Simulation summary

Ir2Ru (P6_3/mmc) was studied in r2SCAN, where its density equals 19.23 g/cm³, its cohesive energy equals 6.87 eV/atom and its states at Fermi level equals 0.864 per eV per atom. Al2Ga2Pt3 (R-3m) was studied in r2SCAN, where its formation energy equals -0.81 eV per atom. Within PBE, rock salt scandium monocarbide (Fm-3m) is found to have a magnetic moment of 0.00 μB per atom. orthorhombic cesium calcium iodide was studied in HSE06, where its computed band gap equals 5.12 eV. Within HSE06, Se4Tl2Zn3 (P-4m2) is found to have a computed band gap of 1.24 eV. The (001) surface of Nd8CdS9F8 (I4/mmm) (another cut) was studied in r2SCAN, where its surface energy equals 0.59 J/m². Within r2SCAN, Li3MgO5Ta (P-1) is found to have an electron self-trapping energy of 1.16 eV, a depth of the self-trapped electron's level of 2.60 eV and a depth of the level of an electron self-trapped on Ta of 2.60 eV. the −3% strained Si-terminated 3C-SiC(111) surface functionalized with ⅔ CN and ⅓ CH3 was studied in our DFT code (LDA) (remark: counted from the hydrogen-terminated face), where its added surface stress equals -4.60 N/m. Within r2SCAN+rVV10, Ge2RuSnTh2 (Imm2) is found to have a formation energy of -0.62 eV per atom. Within HSE06, CuKTe (P-6m2) is found to have a computed least direct gap of 1.77 eV. Within PBE, Co5Ir3P4 (P-43m) is found to have a density of 10.86 g/cm³, an energy above competing phases of 13 meV/atom, a cohesive energy of 5.58 eV/atom and a states at Fermi level of 0.45 per eV per atom. H in an interstitial position (H_i) in AlB2-type Al2Th was studied in r2SCAN, where its binding energy of one added H atom equals 0.14 eV, its volume that one added H atom takes up equals -0.2 Å³ and its change of the cell's net moment with one H atom added equals 0.00 μB. P5TcW4 (P-6m2) was studied in r2SCAN, where its density equals 11.44 g/cm³, its energy above competing phases equals 21 meV/atom, its cohesive energy equals 5.96 eV/atom and its states at Fermi level equals 0.40 per eV per atom. Within VASP (PBEsol), silicon grown at 1200 °C under a hydrogen partial pressure of 10^−6 bar with boron and tin concentrations of 10^17.5 and 10^20 cm⁻³ respectively is found to have a log10 of the holes per cm³ of 17.47, an acceptor level of 0.0263 eV, a log10 of the compensating charge per cm³ of 12.99 and a supersaturation of -0.153 eV. Within r2SCAN+rVV10, CSe2Ta2 (P-3m1) is found to have a density of 10.22 g/cm³, an energy above competing phases of -68 meV/atom, a cohesive energy of 6.88 eV/atom and a states at Fermi level of 0.16 per eV per atom. SiC: 4H-SiC with 1 O added, and 2 C and 1 Si removed, in charge state +2, structure 20e6bd was studied in our DFT code (PBEsol), where its energy from the start equals -2.97 eV.